Within MS0, kesterite CdCu2GeS4 is found to have a hole conductivity effective mass (directional harmonic mean) of 0.397 m₀.
Within r2SCAN meta-GGA, Ga3Al4Sb7 (R3m) is found to have a hole conductivity effective mass (directional harmonic mean) of 0.133 m₀.
MgAl2Se4 (magnesium aluminum selenide) (I-4, No. 82) was studied in DFT-LDA (remark: doubtful), where its hole conductivity effective mass (directional harmonic mean) equals 0.901 m₀.
Within GGA-PBEsol, ordered ZnS0.75Te0.25 (P3m1, No. 156) (remark: doubtful: the gap is so narrow that the bands may be inverted) is found to have a hole conductivity effective mass (directional harmonic mean) of 0.241 m₀.
ordered BeHg2Te2.5Se0.5 (Cm, No. 8) was studied in r2SCAN meta-GGA, where its hole conductivity effective mass (directional harmonic mean) equals 0.154 m₀, its highest Gamma-point phonon wavenumber of the calculated cell equals 460.1 cm-1 and its mixing energy relative to BeHg2Te3 and BeHg2Se3 in the Cmc21 structure equals 1.593 meV per atom.
Within vdW-DF-cx, Rb4HCl2Br (P2/m) (remark: doubtful) is found to have a hole conductivity effective mass (directional harmonic mean) of 4.648 m₀.
Within DFT-LDA, BaMoO4 (barium molybdenum oxide) (Cmcm, No. 63) (remark: doubtful) is found to have a hole conductivity effective mass (directional harmonic mean) of 5.834 m₀.
Al3AsSb2 (P3m1) was studied in r2SCAN meta-GGA, where its hole conductivity effective mass (directional harmonic mean) equals 0.219 m₀.
Within r2SCAN meta-GGA, PbSi5C6 (P-4m2, No. 115) (remark: doubtful) is found to have a hole conductivity effective mass (directional harmonic mean) of 0.841 m₀.
CaAl2As2 (calcium aluminum arsenide) (R-3m, No. 166) was studied in r2SCAN meta-GGA, where its hole conductivity effective mass (directional harmonic mean) equals 0.196 m₀, its G_VRH equals 44.17 GPa, its E_Hill equals 107.8 GPa, its elastic tensor component C11 equals 133.9 GPa and its elastic tensor component C12 equals 30.24 GPa.
Within TPSS, FrAgHgS2 (francium silver mercury sulfide) (I-4m2, No. 119) is found to have a hole conductivity effective mass (directional harmonic mean) of 0.410 m₀.
Within GGA-PBEsol, HgRb2Br3Cl (Cm, No. 8) (remark: doubtful: two programs disagree under PBEsol) is found to have a hole conductivity effective mass (directional harmonic mean) of 1.488 m₀.
Within GGA-PBEsol, ordered LiMg0.5Zn0.5As (P-4m2, No. 115) is found to have a hole conductivity effective mass (directional harmonic mean) of 0.188 m₀, a G_VRH of 39.75 GPa, an E_Hill of 95.63 GPa, an elastic tensor component C11 of 108.7 GPa and an elastic tensor component C12 of 22.52 GPa.
RbKAuSb (rubidium potassium gold antimonide) (P2_1/m, No. 11) was studied in DFT-LDA (remark: doubtful), where its hole conductivity effective mass (directional harmonic mean) equals 2.064 m₀.
Within HLE17, TaLaN2O (Pmc2_1, No. 26) is found to have a hole conductivity effective mass (directional harmonic mean) of 2.322 m₀.
GeN3Cl (P2_1/m, No. 11) was studied in r2SCAN meta-GGA (remark: doubtful: it relaxed to a cell whose proportions differ from the given one's by over 8%), where its hole conductivity effective mass (directional harmonic mean) equals 1.335 m₀.
Within GGA-PBEsol, ordered FrCs0.5K1.5Cl3 (C2/m, No. 12) (remark: doubtful) is found to have a hole conductivity effective mass (directional harmonic mean) of 1.588 m₀.
ZrVBr6 (P-31m) was studied in r2SCAN+D3(BJ) (remark: doubtful), where its hole conductivity effective mass (directional harmonic mean) equals 9.129 m₀.
Cd2MgBeS2Se2 (Pm) was studied in optB88-vdW, where its hole conductivity effective mass (directional harmonic mean) equals 0.446 m₀.
Cd2MgBeTe3Se (Cm, No. 8) was studied in r2SCAN-L, where its hole conductivity effective mass (directional harmonic mean) equals 0.375 m₀ and its mixing energy relative to BeMgCd2Te4 and BeMgCd2Se4 in the P-42m structure equals 12.96 meV per atom.
BiPSe2I2 (Pm, No. 6) was studied in r2SCAN+D3(BJ), where its hole conductivity effective mass (directional harmonic mean) equals 0.836 m₀.
Within mTASK, Al2SrGe2O8 (P-3, No. 147) (remark: doubtful) is found to have a hole conductivity effective mass (directional harmonic mean) of 6.723 m₀.
Within PBEsol+D3, AgCuBeSiS4 (I-4, No. 82) is found to have a hole conductivity effective mass (directional harmonic mean) of 0.519 m₀.
Ba2Y2AgAuSe2Te4 (Amm2) was studied in r2SCAN+D3(BJ)-ATM, where its hole conductivity effective mass (directional harmonic mean) equals 0.338 m₀.